Simulation summary

BaLaGa4 in P6/mmm; HSE06; elastic stiffness coefficient c33: 90.44 GPa; elastic stiffness coefficient c44: 34.71 GPa; Voigt-Reuss-Hill Poisson ratio ν_VRH: 0.187; vL (polycrystal): 4.366 km s⁻¹; vt (polycrystal): 2.709 km s⁻¹; θD^el: 298.4 K
FePd in I41/amd, +1% biaxial strain in the (001) plane; PET-OMat-S (machine-learned potential); average volume per atom: 14.0 Å3/atom